Computed values

Formula	Symmetry	Case	Functional	Remark	Result
MnFePtNi9	P4mm, No. 99	under biaxial strain of -0.8% in the (110) plane	DFT-PBE	-	electronic density of states near the Fermi level (within about 0.4 eV) 1.104 states/eV per atom; spin polarization P close to the Fermi level -35.58 %; highest spin moment of any atom 3.216 μB
RuIrAg2Al5	Pmm2, No. 25	-	DFT-r2SCAN	-	electronic density of states near the Fermi level (within about 0.2 eV) 0.529 states/eV per atom; spin polarization P close to the Fermi level -25.55 %; highest spin moment of any atom 1.479 μB
Ta3VO8	P2/m	+2% biaxial strain in the (001) plane	DFT-PBE	-	total magnetic moment per atom 0.23 μB per atom
SrSnO3	Imma	-4.5% biaxial strain in the (001) plane, other dimensions held	PET-OMat-S (machine-learned potential)	without LO-TO splitting	highest optical phonon frequency at Γ 801 cm-1
Sc2Ga2P2SbAs	Pmm2, No. 25	-	DFT-PBE	-	E_f -0.47 eV atom⁻¹
Ta3NbC4	C2/m, No. 12	-	DFT-PBE	-	volume 11.2 Å^3/atom
Mg4SeTe3	Cm, No. 8	-	PET-OMAD-S (machine-learned potential)	-	volume 31.4 Å^3/atom
PtCu3	Pm-3m	at 2.5 GPa	MACE-MPA-0 (machine-learned potential)	-	volume 12.8 Å^3/atom